We ran rev-vdW-DF2 on Co(Me-amd)2 adsorbed on Co/Si-terminated CoSi2(110) (Me-amd: N,N'-dimethylacetamidinate) and found that its longest carbon-nitrogen bond length in the adsorbate is 1.52 Å and its longest intra-adsorbate C-C bond length is 1.52 Å.

When the Ti(CH₃NCH₂)(N(CH₃)₂)Cl₂ fragment on Si–Ti-terminated Ti₅Si₃ (0001) is calculated with rev-vdW-DF2 (remark: the program warned about an electronic state; some starts fell apart, so it may be short-lived), the longest carbon-nitrogen bond length in the adsorbate is 1.49 Å and the longest titanium-chlorine bond length in the adsorbate is 2.60 Å.